Pb3Se4 in Pbam was studied in DFT (LDA) (remark: without LO-TO splitting), where its highest optical phonon frequency at Γ equals 163 cm^-1. AuGeSb in P2_13 was studied in DFT-r2SCAN, where its crystallographic density Dx equals 9.735 g/cm^3, its average distance from each atom to its closest neighbor equals 2.633 Å, its length of lattice vector a equals 6.439 Å and its mean Ge-site bond distance (CN = 4) equals 2.627 Å. BeZnSe2 in P-4m2 was studied in TASK, where its calculated band gap equals 4.0 eV. Lu2HfO5 in C2/c was studied in r2SCAN+D3(BJ)-ATM, where its average high-frequency dielectric constant equals 3.982 and its direction-averaged n(0) equals 1.996.